Formula; Symmetry; System; Method; Work function [eV]
intermetallic Sm₃Cu₄Sn₄ (121); Immm, no. 71; -; r2SCAN; 3.88
CrVGeC (101̄2); P3̄m1, no. 164; without spin polarization; r2SCAN; 3.93
intermetallic Nb₆Mo₅Os (121); Immm, no. 71; -; r2SCAN; 4.09
Zr₆N (zirconium nitride); P3̄m1, no. 164; (101̄2) facet; r2SCAN; 3.63
HgIn2Te; R-3m; (10-17) surface; r2SCAN+rVV10; 4.11
SrCu₄As₂ (strontium copper arsenide); R3̄m, no. 166; (112̄0) facet; r2SCAN; 3.84
alpha-IrV (201); Cmmm, no. 65; -; r2SCAN; 4.62
Co2PdTa4Se12; C2/m; (40-1) surface, no spin; r2SCAN+rVV10; 5.27
Sr2As; I4/mmm; (110) surface; r2SCAN; 2.05
GdPd2Si2; I4/mmm; (102) surface; r2SCAN; 3.71
intermetallic MgAg₆Al₃ (010); P2₁/m, no. 11; -; r2SCAN; 4.44
MgNi₄O₆ (magnesium nickel oxide); Cmcm, no. 63; (130) facet; r2SCAN; 4.75
PdBe3; I4/mmm; (112) surface; r2SCAN; 5.09
intermetallic CaZr₂Ir₂ (001); I4/mmm, no. 139; -; r2SCAN; 2.99
La₂Pt₂O₇ (lanthanum platinum oxide); Fd3̄m, no. 227; (211) facet; r2SCAN; 4.85
LaZn₃Si (lanthanum zinc silicide); I4mm, no. 107; (110) facet; r2SCAN; 3.62